1. La5AsS4 (space group I4/mmm): linear response in r2SCAN electron-phonon coupling strength from r²SCAN with any correction for spin-orbit interaction 0.35
2. BaLa5In2 (space group P4/mmm, #123), spin-orbit: if heavy: linear response in r2SCAN electron-phonon coupling strength from r²SCAN with any correction for spin-orbit interaction 2.83
3. TiNb4O5 (space group P4/mmm, #123), spin-orbit: if heavy: linear response in r2SCAN electron-phonon coupling strength from r²SCAN with any correction for spin-orbit interaction 0.42
4. PdAl2 (space group Fm-3m), spin-orbit: if heavy: linear response in r2SCAN electron-phonon coupling strength from r²SCAN with any correction for spin-orbit interaction 0.42
5. B2 CuBe, spin-orbit: if heavy: linear response in r2SCAN electron-phonon coupling strength from r²SCAN with any correction for spin-orbit interaction 0.32